First-principles data

An O atom (bonded to 2 In and 1 Ga; 3.33 Å from the defect) at an O vacancy (charge +2; the missing O was bonded to 1 In, 1 Ga and 1 Zn; nearest metals In at 2.4 Å, Zn at 2.5 Å, Ga at 3.0 Å, Ga at 3.4 Å and Zn at 3.8 Å) in amorphous InGaZnO4 of low density (4.75 g/cm³) was studied in LAK on r2SCAN geometries (remark: such values missed their lab check; a learned potential made the glass; includes a lasting rearrangement of the glass), where its NQCC C_Q for ¹⁷O equals 4.78 MHz.
Within rev-vdW-DF2//r2SCAN+rVV10, the reaction MoO2Cl2 → MoO2Cl2* (between the inhibitors) at a full inhibitor layer of butanal (bound by butanal → C4H7O* + ½ H2; 5.9 per nm²) on bare Mo(110) (1.54 nm² cell) (remark: not checked against measurements; the adsorbed precursor is ionized, so this holds only at about one per cell; the top may be a constrained point on the way into the layer) is found to have an activation barrier from the adsorbed state of 1.38 eV.
Within LAK on r2SCAN geometries, an O atom (bonded to 3 Ga; 3.20 Å from the defect) at interstitial H (charge -1; as a hydroxyl; nearest metals Ga at 2.4 Å, Ga at 2.5 Å, Ga at 2.5 Å, Ga at 2.6 Å and Ga at 2.9 Å) in amorphous Ga2O3 (remark: such values missed their lab check; a learned potential made the glass; metals trap two of the electrons, and in HSE06 such forms are almost never as stable as charge +1) is found to have a NQCC C_Q for ¹⁷O of 6.56 MHz.
Within PBEsol, pseudomorphic Nb on Pt(111) (remark: the same calculation in r2SCAN+rVV10 missed its lab check on wetting; the program warned about an electronic state) is found to have a first-layer binding energy per atom with respect to isolated gas-phase atoms (positive if bound) of 7.84 eV.
the gas-phase reaction TeH(SMe) → Te + MeSH was studied in PBE0-D3(BJ), where its modulus of the imaginary harmonic frequency of the transition structure equals 902 cm-1, its RTS(Te-H) for bond breaking equals 1.834 Å, its RTS(Te-S) for bond breaking equals 2.498 Å and its S-H distance of the forming bond at the TS equals 1.624 Å.
An Al monovacancy (V_Al) in cubic NiAl (Pm-3m) was studied in r2SCAN (remark: this method missed its lab check on diffusion in compounds; its lowest form is Ni vacancy plus Ni on Al's site), where its diffusion barrier equals 2.06 eV, its diffusion activation energy Q, E_f + Em, stoichiometric composition at 300 °C equals 3.37 eV and its migration barrier relative to the lowest metastable state along the path equals 1.57 eV.
Within PBEsol on HSE06 geometries, Ti on Si's site in 4H-SiC (P63mc) (4H polytype, charge -1, spin 1/2, on the quasi-cubic site of Si, about C1 symmetry, nucleus: Si with 4 C at 1.83 to 1.90 Å, 3.13 Å from the atom with the most spin) (remark: not fully relaxed; sensitive to the k-mesh) is found to have an integrated spin magnetization in the atom's Voronoi volume of 0.008 electrons.
Within ωB97M-V//PBE0-D3(BJ), gaseous Fe(dmp)2 (dmp: 3-dimethylaminopropyl) (remark: a ground state's spin is unsure) is found to have a relative energy of the triplet spin state with respect to the quintet of 15.0 kJ mol⁻¹.
Within rev-vdW-DF2, Al(CH3)3(ads) on (Al,Sc)-terminated Al3Sc(111) with Cl preadsorbed at 8.6 nm⁻² (surface cell area 1.16 nm²) (remark: this method missed its lab check on clean surfaces; it binds differently on the clean surface) is found to have a ΔE_ads relative to the clean surface (positive = weaker adsorption) of 0.53 eV.
The reaction OH(surface) + HF(g) → F(surface) + H2O(g) on rearranged form of amorphous SiO2 with OH, after replacing 2.8 OH per nm² by F (1.45 nm² cell) was studied in rev-vdW-DF2//r2SCAN+rVV10 (remark: not checked against measurements; one patch of a glass that a learned potential made), where its cumulative average reaction energy up to this coverage, starting from zero equals -0.32 eV and its average reaction energy from 1.4 per nm² to this coverage equals -0.30 eV.
Within LAK on r2SCAN geometries, an O atom (bonded to 2 In and 1 Ga at 1.94 to 2.11 Å) in amorphous indium gallium zinc oxide with an atomic ratio of In:Ga:Zn = 2:2:1 (quenched, defect-free, sample ID 8) (remark: such values missed their lab check; a learned potential made the glass) is found to have a NQCC C_Q for ¹⁷O of 2.79 MHz.
Within ωB97M-V/SMD//B3LYP-D4 with 12 explicit outer waters, the reaction [Ru(H2O)6]³⁺ + C5H5N ⇌ [Ru(C5H5N)(H2O)5]³⁺ + H2O in aqueous solution (ligand, in any protonation state: pyridine) (remark: this method missed its lab check; the method's mean absolute error on like measurements is 1.8 log units) is found to have a base-10 logarithm of the binding constant K at 25 °C of 8.9 and a standard Gibbs free energy of reaction at 25 °C of -51.0 kJ mol⁻¹.
Within PBE0-D3(BJ)/SMD//B3LYP-D4, the B(OH)F-OSi(OH)3 + HF + H3O⁺ reaction in water (B-O cleavage, borosilicate glass cluster model) (3 additional explicit water molecules, 1 M preassociated etchant, associative pathway) (remark: this method missed its lab check; no saddle was found, so a constrained structure stands in for it) is found to have a G_rel of the 3rd TS (B-O bond-breaking step, T = 25 °C, zero at isolated reactants) of 32.5 kJ mol⁻¹.
Within r2SCAN+rVV10//rev-vdW-DF2, SiCl2I* → SiClI* + Cl* on Si-terminated TiSi(210) (b < c < a) (remark: not checked against measurements) is found to have a reaction energy E_rxn, non-interacting separate adsorbates of -0.10 eV.
the H3O⁺-assisted cleavage of the Si–N bond of Si(NH2)F2-NH2 (a Si3N4 model cluster) by HF in water (3 additional explicit water molecules, 1 M preassociated etchant, associative pathway) was studied in DLPNO-CCSD(T)/CBS//B3LYP-D4 plus ωB97M-V/SMD solvation (remark: this method missed its lab check; ωB97M-V's Si-N barriers are far below those from measured etch rates), where its largest free energy barrier at 25 °C measured from the reactants or any preceding minimum equals 78.3 kJ mol⁻¹ and its decadic logarithm of the Eyring–Polanyi rate per bond in s⁻¹ at 25 °C with the pre-formed etchant complex at 1 mol dm⁻³ equals -0.9.
The reaction N-H* + Mo(MeCp)(CO)2(NO) → N-Mo(CO)2(NO)* + MeCpH (Mo(MeCp)(CO)2(NO) = dicarbonyl(methylcyclopentadienyl)(nitrosyl)molybdenum) at a full inhibitor layer of acetylacetone (enol) (bound by Hacac + NH2* → C5H7O2* + NH3; 3.4 per nm²) on a-Si3N4 with 4.3 NH2/nm² and 4.3 NH/nm² (1.16 nm² supercell, gas pressure 10 Pa) was studied in transition-state theory on optB88-vdW//r2SCAN+rVV10 (remark: not checked against measurements; from a constrained structure, not a true saddle; its edge-sharing tetrahedra may be unusually reactive; one patch of a glass that a learned potential made; the slab has a lower form; with estimated vibrations), where its lg(k/s⁻¹) for the reaction starting from the adsorbed state, 250 °C equals -43.1.
the aqueous scission of the silicon–oxygen bond in Si(OSiH3)2F-OSiH3 (a molecular model for SiO2) by H3PO4 in the presence of H3O⁺ (3 additional explicit water molecules, 1 M preassociated etchant, associative pathway) was studied in ωB97M-V/SMD//B3LYP-D4 (remark: this method missed its lab check; in ωB97M-V/SMD it lies below a neighboring minimum, so is no barrier from that side), where its Gibbs energy ΔG of transition state 2 (transfer of hydrogen) relative to the infinitely separated reactants at 25 °C equals 55.2 kJ mol⁻¹.
Within optB88-vdW//rev-vdW-DF2, Ta(NH)F2_ads → Ta(HF)NF_ads on TaN(10-11) (ε phase, N surface termination) (remark: the same calculation in rev-vdW-DF2 missed its lab check) is found to have an Ea from the adsorbed reactant of 2.22 eV.
CH3N(CH)CH3 adsorbed on W(110) was studied in r2SCAN+rVV10//rev-vdW-DF2 (remark: the same calculation in rev-vdW-DF2 missed its lab check), where its formation energy E_f with respect to gaseous CH4, NH3 and H2 equals 1.65 eV.
the gas-phase reaction SiH2F2 → SiF2 + H2 was studied in transition-state theory on ωB97M(2)//PBE0-D3(BJ) with Lindemann falloff (remark: the same calculation in ωB97M-V missed its lab check on main-group rates), where its log10 of the first-order rate constant in s⁻¹ at 300 °C under 100 Pa of N2 equals -20.2.
Within ωB97X-D3(BJ), the gas-phase oxidative addition Rh(acac)(CO) + HCl → RhH(acac)Cl(CO) (acac: acetylacetonate) is found to have a Cl···H distance for the cleaved bond in the product of 2.75 Å, a MBO of the broken Cl–H bond in the product of 0.00, a newly formed Rh–Cl bond distance in the product of 2.28 Å, a Mayer bond index for the Rh-Cl bond formed in the product of 0.95, a newly formed Rh–H bond distance in the product of 1.49 Å and a Mayer bond index for the Rh-H bond formed in the product of 0.97.
benzene adsorbed on Si(100)-(2×1), with one Cl on each dimer atom (undissociated, 0.85 molecules/nm²) was studied in rev-vdW-DF2//r2SCAN+rVV10 (remark: not checked against measurements), where its adsorption energy (negative if bound) equals -0.26 eV.
gaseous AlHCl2⁺ (doublet, cation of: dichlorohydridoaluminium) was studied in ωB97X-D3(BJ), where its Al–H distance equals 2.083 Å, its Al–Cl distance (center to ligand) equals 2.005 Å, its angle Cl-Al-Cl equals 165 deg, its minimum bond angle θ(Cl–Al–H) equals 97 deg and its largest angle subtended at Al by Cl and H equals 98 deg.
An Al monovacancy (V_Al) in θ-Al2O3 (charge -2, spin 1/2, on the Al site with 4 O at a mean 1.77 Å, about Cs symmetry, nucleus: Al with 4 O at 1.75 to 1.80 Å, 3.13 Å from the atom with the most spin, mean of 2 alike) was studied in HSE06 (remark: the isotropic part lacks core polarization), where its smallest-magnitude principal value of the ²⁷Al hyperfine tensor equals 0.03 MHz, its intermediate-magnitude principal value of the ²⁷Al hyperfine tensor equals -1.67 MHz and its largest-magnitude principal value of the ²⁷Al hyperfine tensor equals -1.73 MHz.